Calculated properties

Sc4TcGa (P21/m) / r2SCAN / E_form: -0.38 eV/atom
HfO6Si2 (C2/c) / r2SCAN / E_f(V_O) at the surface: 6.09 eV
ordered Ga0.75Al0.25P (I-42m) / G0W0@r²SCAN (with r²SCAN's spin-orbit coupling added) / theoretical min. direct gap (G0W0, incl. SOC): 2.46 eV / theoretical minimum direct gap minus fundamental gap from G0W0 with spin-orbit coupling: 0.02 eV
GeLi2N2 (I-42d) / r2SCAN / mass per unit volume: 3.82 g cm⁻³ / E_hull (compound itself excluded from the hull): -17 meV per atom / E_coh per atom: 3.89 eV/atom
SrSeO3 (P21/m) / HSE06 / net magnetic moment μ: 0.00 μB per atom
Cd4CuSe5 (I-4m2) / r²SCAN+rVV10 (remark: the magnetic order is undecided) / site magnetic moment (max.): 0.31 μ_B / J_s: 0.00 T / unsigned degree of spin polarisation at E_F: 0.00 % / energy of the lowest non-ferromagnetic order relative to the ferromagnetic state: -1 meV per magnetic atom
N6Ti5Zn (C2/m) / r2SCAN / bulk modulus B: 279 GPa
Ce4Rh12Si (Im-3m) / r2SCAN / bulk modulus B: 184 GPa
KNbNd2O6(011) (P21/c), against: TiO2 / HSE06, as a correction to r²SCAN+rVV10 (remark: about 0.7 eV more on a face of like energy; 4f levels left out) / E_vac − E_VBM (HSE06): 4.75 eV / EA (HSE06): -0.49 eV
S2TeZn3 (Cc), interstitial Mn atom / the study of a defect (r²SCAN, against HSE06's band edges) / ΔH_f of the defect at E_F = E_VBM + E_g/2 in its most favorable growth limit: 1.83 eV / interstitial formation energy at mid-gap (elemental reference): 1.52 eV
GaTaZn2(110) (P4/mmm) / r2SCAN / workfunction: 4.17 eV
CS4Y5 (I4/m) / r²SCAN+rVV10 / surface energy for the energetically favored orientation and termination: 0.90 J/m^2 / Φ (lowest-energy face, lowest-energy termination): 2.28 eV
GdNaO2 (I41/amd) / HSE06 / theoretical band gap: 5.45 eV
AuCu16Hg8S8Si7Te24 (P1) / r²SCAN+rVV10 (remark: with spin-orbit coupling) / E_hull (compound itself excluded from the hull): 66 meV per atom
La2OSe2(100) (P21/c) / G0W0@r²SCAN, with the vacuum from r²SCAN (remark: about 0.5 eV more on a face of like energy; a learned potential puts a cut that couldn't be used 0.08 J/m² lower) / IP (G0W0): 5.84 eV / depth of the G0W0 quasiparticle conduction band edge below the vacuum level: 2.23 eV
Ir2Te2V (Pbam) / r²SCAN+rVV10 / E_form: -0.27 eV/atom
AgHf16N16Sc7 (Fmmm) / r2SCAN / net magnetic moment μ: 0.00 μB per atom
Ce3Pt3Sb4 (I-43d) / HSE06 / theoretical minimum direct band gap: 0.85 eV / theoretical electronic band gap E_g with SOC included: 0.57 eV; vs observed: band gap 0.08 eV
AlSb15Br48 (Cm), (20-1) surface / r²SCAN+rVV10 / surface energy γ: 0.15 J/m^2
TiW3(015) (Immm) / r2SCAN / surface energy γ: 3.42 J/m^2
Pb3Te4(11-26) (R-3m) / r²SCAN+rVV10 / surface energy γ: 0.29 J/m^2
Mo3Be2B2 (Immm) / r2SCAN / volume per atom: 10.2 Å³ per atom
Ag2GaInO4(11-1) (P2/m), slab: large / the study of adsorption in HSE06 (starting from r²SCAN's structures) / E_ads of CO (HSE06): -0.17 eV
NbO4Sn (Cm), interstitial Al atom / r²SCAN, against HSE06's band edges / depth of the deepest CTL from the closest band edge: 0.42 eV